According to DFT (LDA), a (110)-oriented Mg2ZnN2 surface in I4/mmm (8.8 Å slab) (remark: doubtful: the cell isn't fully relaxed) has a valence band maximum below the vacuum level of 4.5 eV. According to DFT (r2SCAN), a substitutional germanium impurity at the aluminum site (Ge_Al) in MnIr3Al2 in P-3m1 (substitution level 1/12) (remark: doubtful) has a total magnetization of the cell of 26.06 μB. At the hybrid DFT (HSE06) level, a (100)-oriented Tl2ZnSiTe4 surface in I-42m (4.2 Å slab) shows a valence band maximum below the vacuum level of 5.6 eV. At the DFT (r2SCAN) level, a (100)-cut slab of Y2RhNiAl (~8 Å thick, indexed on the ordered crystal's axes) shows a vacuum work function of 3.5 eV. At the rVV10 level, a (001)-oriented IrNi2 surface in I4/mmm (20.6 Å slab) shows a vacuum work function of 5.1 eV. At the r2SCAN+D3(BJ) level, Bi3SbS2Se4 in Pm shows an incompressibility of 32 GPa. According to DFT-PBEsol, a substitutional gold impurity at the copper site (Au_Cu) (next to 2 Al, 8 Cu and 2 Ni) in NiCu6Al in P4/mmm (substitution level 1/24) has an energy of substitution of 0.0 eV. At the SevenNet-0 (machine-learned potential) level, TiVMo2Pd2 in Imma shows a highest Γ-point phonon frequency of the simulation cell of 230.0 1/cm and a VMoPd–TiMoPd mixing energy (P4/nmm endmembers as reference) of -13.11 meV atom⁻¹. According to MACE-MPA-0 (machine-learned potential), a (11-20)-oriented SrHOI surface in P63mc (8.4 Å slab) has a surface energy γ of 0.3 J m-2. At the DFT (r2SCAN) level, a (110)-oriented ThTlTe2Br surface in P21/m (8.0 Å slab) shows a computed E_g^dir of 1.942 eV. At the HISS level, IrPTe in P213 shows an electron effective mass of 0.56 m0. At the DFT-PBEsol level, a substitutional niobium impurity at the tantalum site (Nb_Ta) (next to 4 Ge and 1 Si) in ordered TaVGe0.5Si0.5 in P4mm (substitution level 1/8) shows a D(E) averaged from about 0.4 eV below to about 0.4 eV above E_F of 0.562 states/eV per atom.